Calculations on a (100) slab of tetragonal Cd2SeTe (P4/nmm) (t_film = 4.2 Å) with WC yield a calculated minimum direct band gap of 0.745 eV.
Calculations on rhombohedral InAlAsSb (R3m) with r2SCAN yield a calculated minimum direct band gap of 0.293 eV.